{"formula": "amorphous SiO2 surface with an OH density of 4.1 nm⁻²", "case": "reaction [C7H17NO2Si]H* + MoO2Cl2 → [C7H17NO2Si]MoO2Cl* + HCl at a full inhibitor layer of (3-aminopropyl)triethoxysilane (bound by APTES + H* → SiC7H18NO2* + C2H6O; 1.4 per nm²), 10 Pa gas pressure, 1.45 nm² cell", "xc": "transition-state theory on HSE06-D3(BJ)//r²SCAN+rVV10", "remark": "not checked against measurements; one patch of a glass that a learned potential made; the slab has a lower form; with estimated vibrations", "log10 of net reaction events per site per second at 250 °C, disregarding competing reactions": -2.7, "log10 of net reaction events per site per second at 400 °C, disregarding competing reactions": -2.1, "log10 of net reaction events per site per second at 550 °C, disregarding competing reactions": -1.7}
{"formula": "amorphous Si3N4 with 4.3 NH2 and 4.3 NH per nm²", "case": "reaction N-H* + benzaldehyde → N-(benzaldehyde·H)*, 1.16 nm² cell, gas at 10 Pa", "xc": "transition-state theory on HSE06-D3(BJ)//r²SCAN+rVV10", "remark": "r2SCAN+rVV10 missed its lab check on sticking probabilities; its edge-sharing tetrahedra may be unusually reactive; one patch of a glass that a learned potential made; the product can fall back, so it assumes a further step that takes 1 s; the slab has a lower form", "log10 of net reaction events per site per second at 150 °C, disregarding competing reactions": -4.5, "log10 of net reaction events per site per second at 250 °C, disregarding competing reactions": -4.8, "log10 of net reaction events per site per second at 350 °C, disregarding competing reactions": -6.3, "log10 of net reaction events per site per second at 450 °C, disregarding competing reactions": -7.5}
{"formula": "bare Ru(0001) slab", "case": "reaction Ru(EtCp)(NC4H4) → C11H12NRu* + H* (by C-H scission; Ru(EtCp)(NC4H4) = (ethylcyclopentadienyl)(pyrrolyl)ruthenium) at a full inhibitor layer of acetic acid (bound by AcOH → C2H3O2* + ½ H2; 7.6 per nm²), less one molecule per cell,, 10 Pa gas pressure, 1.57 nm² cell", "xc": "transition-state theory on optB88-vdW//r²SCAN+rVV10", "remark": "not checked against measurements; assumes that the H is carried off; the top may be a constrained point on the way into the layer; with estimated vibrations", "log10 of net reaction events per site per second at 150 °C, disregarding competing reactions": -13.8, "log10 of net reaction events per site per second at 250 °C, disregarding competing reactions": -11.4, "log10 of net reaction events per site per second at 350 °C, disregarding competing reactions": -9.8}